Calculated properties

Pb$_{2}$La$_{4}$Cl$_{3}$ (P$\bar{3}$m1) / r2SCAN with the coupling to phonons / r2SCAN Sommerfeld coefficient 9.01 mJ/(mol K²)